Within r2SCAN, an O atom (bonded to 1 Ga and 2 Zn; 3.00 Å from the defect) at interstitial H (charge -1; as H on metal; nearest metals Zn at 1.7 Å, Ga at 1.7 Å, Zn at 2.7 Å, Ga at 3.2 Å and Ga at 3.2 Å) in amorphous InGaZnO4 (remark: not checked against measurements; a learned potential made the glass; usually not the lowest form at this charge; without the cell's charged background, about 0.2 eV higher per unit of positive charge; with the core hole its sign may differ) is found to have an initial-state O 1s binding-energy shift (relative to its element's mean in the defect-free film) of -0.05 eV and an initial-state O 1s binding-energy shift (relative to the same atom without the defect) of -0.19 eV.